formula & method & remark & top of the proposed energy profile, with the gas-phase reactant as the zero of energy [eV] \\
\hline
SiBr$_{4}$(a) → SiBr$_{3}$(a) + Br(a) on the W(110) facet & optB88-vdW//rev-vdW-DF2 & the same calculation in rev-vdW-DF2 missed its lab check; it probably has a faster way to split; no saddle, as the path falls straight to the products; a reactant or product has no intact minimum; further bonds break past the saddle & -3.32 \\